Computed values

With r2SCAN+rVV10, we obtain for a shorted capacitor of polar (Pca21) Hf0.5Zr0.5O2 (111) between Ru(0001) electrodes (6 cation planes thick, ordered alloy, at -2% biaxial strain, hcp Ru strained to fit the film, abrupt single-domain model, polarization counted from cubic fluorite) (remark: not checked against measurements) an out-of-plane electric field in the film (negative if it opposes the polarization) of 1.6 MV/cm.